Computed values

formula & system & functional & remark & ECN(Ga) & mean interatomic distance from Ga to its bonded neighbors [angstrom] & ECN(Hf) & mean interatomic distance from Hf to its bonded neighbors [angstrom] & ECN(Zr) & mean interatomic distance from Zr to its bonded neighbors [angstrom] \\
\hline
t-Hf0.5Zr0.5O2:Ga (P42/nmc) with 6.25% Ga on the cation sublattice and 1.56% charge-compensating V_O on the O sublattice & epitaxially strained to the (001) plane of the polar phase at -2% biaxial strain, in its own lowest-energy orientation, single Hf15Zr15Ga2O63 SQS & r2SCAN+rVV10 & the tetragonal cell is distorted, and is tetragonal only on average & 4.0 & 1.868 & 6.4 & 2.116 & 6.4 & 2.134 \\